Simulation summary

NaLiMgSiS4 (#7), temperature: 300 | r2SCAN+rVV10 | κph ∥ c (300 K, BTE, r2SCAN): 3.09 W m⁻¹ K⁻¹
strontium indium phosphide (SrIn2P2) (#194) | r2SCAN+rVV10 | heat of formation: -0.8 eV/atom
terbium scandium selenide (TbScSe2) (#12) | anisotropic Eliashberg theory in r2SCAN | r2SCAN superconducting critical temperature from the anisotropic Eliashberg equations: 8.5 K
Zn4Sb7AsO16 (#6) | HSE06 | calculated smallest valence-to-conduction band separation at the same k-point: 3.56 eV
CaSb2O4 (#12) | r²SCAN | bulk elastic modulus: 25 GPa
CdIn2GeAs4 (#82) | rev-vdW-DF2 | volume per atom: 27 Å³ per atom
KCaSiS3 (#12) | HSE06 | calculated smallest valence-to-conduction band separation at the same k-point: 3.74 eV | mass density: 2.15 g/cc | energy relative to competing phases: 10 meV per atom
V2CrGa (F-43m) | r²SCAN | shear modulus: 68 GPa | elastic modulus: 172 GPa
niobium tungsten carbide (NbW2C3) (#187) | PBEsol | mass density: 13.19 g/cc | energy relative to competing phases: 87 meV per atom | Fermi-level density of states: 0.29 per eV per atom
potassium barium bismuth oxide (K3BaBi4O12) (#229) | r2SCAN+rVV10 | bulk elastic modulus: 124 GPa
Sc5Ta2B12 (P2/m) | r²SCAN | maximum phonon frequency ω_max at the Gamma point (no NAC): 847 1/cm | minimum optical vibrational frequency: 51 1/cm | root-mean-square vibrational frequency: 527 1/cm
strontium osmium rhodium phosphide (SrOsRhP2) (#119) | r²SCAN | mass density: 7.84 g/cc | energy relative to competing phases: -30 meV per atom | atomization energy per atom: 5.37 eV/atom | Fermi-level density of states: 0.29 per eV per atom